Computed values

Within LDA, tetragonal ZrSnSi2O8 in I-4 (+3% biaxial strain in the (001) plane, other dimensions held) (remark: doubtful) is found to have a hole eff. mass (directional harmonic avg.) of 1.539 m0. Within HSE06+D3(BJ), C8H7BrO2 in P-1 (+2% biaxial strain in the (001) plane) (remark: doubtful) is found to have a hole eff. mass (directional harmonic avg.) of 3.688 m0. triclinic C3H6N10O3 in P1 (at 2 GPa) was studied in rVV10, where its hole eff. mass (directional harmonic avg.) equals 1.771 m0. Within PBEsol, trigonal Ba3OS2 in P-3m1 (P3m1 order with 17% unlike pairs) is found to have a hole eff. mass (directional harmonic avg.) of 0.725 m0, a VRH shear modulus G of 24.03 GPa, a modulus of elasticity (Hill average) of 62.56 GPa, an elastic tensor component C11 of 77.22 GPa, an elastic tensor component C12 of 42.33 GPa and an elastic tensor component C13 of 38.76 GPa. triclinic Pb4Cd2O4BrCl3 in P1 (+1.5% biaxial strain in the (010) plane) was studied in r2SCAN+rVV10+SOC, where its hole eff. mass (directional harmonic avg.) equals 1.422 m0. wurtzite GaAs in P63mc (+1.8% shear strain between [0001] and [1-100]) was studied in PBEsol, where its hole eff. mass (directional harmonic avg.) equals 0.071 m0, its optical transition energy (median) equals 3.538 eV, its E_strain equals 0.776 meV per atom and its τ_shear equals 0.600 GPa. In experiments on unstrained GaAs (F-43m), the hole mass is 0.5 m_e (298 K). Within r2SCAN, tetragonal Sc4GaN5 in I4/m is found to have a hole eff. mass (directional harmonic avg.) of 0.404 m0. AlB2N3 in Cm was studied in GLLB-SC (remark: doubtful), where its hole eff. mass (directional harmonic avg.) equals 1.102 m0.